First-principles data

diffusion of the N vacancy along the Σ7 (21-30) twin boundary in WC-type TaN; RPBE (remark: not checked against measurements); [0001] migration barrier: 2.94 eV; [4-510] migration barrier: 3.91 eV; minimum migration barrier over directions, relative to the bulk value: -0.83 eV; migration barrier in the easiest direction minus the bulk's, plus the segregation energy: -3.47 eV
in-plane migration of the substitutional Nb plus Ni-site vacancy pair along the Σ3 (112)[1-10] symmetric tilt boundary of NiAl with the CsCl structure; RPBE (remark: not checked against measurements; a path might leave an antisite behind; may depend on the cell's width; a lower path may exist); [1-10] migration barrier: 2.43 eV; minimum migration barrier over directions, relative to the bulk value: 0.07 eV; migration barrier in the easiest direction minus the bulk's, plus the segregation energy: -0.68 eV
cubic BAs in #216, interstitial Zr (Zr_i) diffusion, path: the lowest for long-range travel, charge 0; r2SCAN (remark: a doubtful electronic state; not checked against measurements); migration barrier: 2.22 eV; migration volume (positive if pressure raises the barrier): 8.2 Å^3; rate of change of the diffusion barrier with equibiaxial tensile strain in the (001) plane, lowest value over orientations: -173 meV/%; highest slope of migration energy vs. tensile biaxial strain in the (001) plane among hop orientations: -21 meV/%; (∂Em/∂ε)_min over orientations, uniaxial stress along [110], tension positive: -177 meV/%; largest (most positive) strain coefficient of the migration energy among orientations, under uniaxial tension along [110]: 7 meV/%
AuAl2 in Fm-3m, Ga migration by the vacancy mechanism, on Al's site, paired with a vacancy of Al; RPBE on r²SCAN geometries (remark: not checked against measurements; activation energies built on it missed their lab check); activation energy for migration in three dimensions: 0.87 eV; highest saddle-point energy for solute jumps, relative to the most stable solute–vacancy pair: 0.62 eV
Ta2N in #162, vacancy-assisted Ca migration, Ta-site substitutional–vacancy pair, vacancy also on the Ta site; r2SCAN (remark: not checked against measurements; activation energies built on it missed their lab check); migration energy in the (001) plane: 3.90 eV; upper-bound activation energy for migration in three dimensions: 4.45 eV; highest saddle-point energy for solute jumps, relative to the most stable solute–vacancy pair: 2.07 eV
cubic ZrN, migration of the Ge_Zr–V_Zr pair, path: the lowest for long-range travel; RPBE (remark: not checked against measurements); migration barrier: 2.90 eV
diffusion of the Mo vacancy along the coincidence interface of tetragonal MoSi2(110) with two sheets of graphene, matched at 4:13 surface cells, rotated by 13.9°, graphene strained by 2.1% and 1.8%; RPBE+D4 (remark: the same calculation in r2SCAN missed its lab check; an idealized interface); [-111] migration barrier: 2.63 eV; Ea for in-plane migration perpendicular to [-111]: 2.63 eV
MoSi2 in I4/mmm, Re migration by the vacancy mechanism, on Mo's site, paired with a vacancy of Mo; RPBE on r²SCAN geometries (remark: not checked against measurements; a structure wasn't relaxed in its final electronic state; an upper bound; activation energies built on it missed their lab check); migration energy in the (001) plane: 5.99 eV; upper-bound activation energy for migration in three dimensions: 8.56 eV; highest saddle-point energy for solute jumps, relative to the most stable solute–vacancy pair: 5.99 eV
HfN in #225, vacancy-assisted Be migration, Hf-site substitutional–vacancy pair, vacancy also on the Hf site; RPBE on r²SCAN geometries (remark: not checked against measurements; activation energies built on it missed their lab check); activation energy for migration in three dimensions: 3.24 eV; highest saddle-point energy for solute jumps, relative to the most stable solute–vacancy pair: 0.77 eV
theta-Al2O3, interstitial N (N_i) diffusion, path: the lowest for long-range travel along one line, charge -1; r2SCAN (remark: not checked against measurements); migration barrier: 0.92 eV; migration volume (positive if pressure raises the barrier): -1.4 Å^3; strain derivative of the migration barrier for biaxial strain in the (001) plane (tensile positive): 72 meV/%; slope of the hopping barrier versus tensile strain for uniaxial loading along [100]: 54 meV/%
W in #229, vacancy-assisted Cd migration, W-site substitutional–vacancy pair, vacancy also on the W site; RPBE on r²SCAN geometries (remark: not checked against measurements); activation energy for migration in three dimensions: 1.87 eV; highest saddle-point energy for solute jumps, relative to the most stable solute–vacancy pair: 0.44 eV; vacancy–solute binding energy, positive for attraction: 0.67 eV
Ni2Si in Pnma, Fe migration by the interstitial mechanism, axes b < a < c; r2SCAN (remark: not checked against measurements); migration barrier Em (∥ [010]): 0.68 eV; migration energy in the (001) plane: 0.69 eV; activation energy for migration in three dimensions: 0.73 eV; transition-state solution energy of Fe, highest saddle, vs. elemental bulk Fe: 4.42 eV; ΔE (true interstitial − most stable form, on a host atom's site): 0.29 eV; migration barrier for purely interstitial diffusion, without occupying a host lattice site: 1.09 eV
Ta2C in #164, vacancy-assisted Nb migration, Ta-site substitutional–vacancy pair, vacancy also on the Ta site; PBEsol on r²SCAN geometries (remark: not checked against measurements; activation energies built on it missed their lab check); migration energy in the (001) plane: 3.18 eV; upper-bound activation energy for migration in three dimensions: 5.81 eV; highest saddle-point energy for solute jumps, relative to the most stable solute–vacancy pair: 2.73 eV
rutile GeO2, interstitial W (W_i) diffusion, path: the lowest for long-range travel along one line, charge +3; HSE06 (remark: not checked against measurements); migration barrier: 2.38 eV
TiC in Fm-3m, Rh migration by the vacancy mechanism, on C's site, paired with a vacancy of C; optB86b-vdW on r²SCAN geometries (remark: not checked against measurements; activation energies built on it missed their lab check); activation energy for migration in three dimensions: 2.57 eV; highest saddle-point energy for solute jumps, relative to the most stable solute–vacancy pair: 2.57 eV
ZrB2 in P6/mmm, Zn migration by the interstitial mechanism; r2SCAN (remark: not checked against measurements); migration barrier Em (∥ [001]): 3.48 eV; upper-bound activation energy for migration in three dimensions: 3.58 eV; ΔE (true interstitial − most stable form, on a host atom's site): 3.33 eV; migration barrier for purely interstitial diffusion, without occupying a host lattice site: 0.26 eV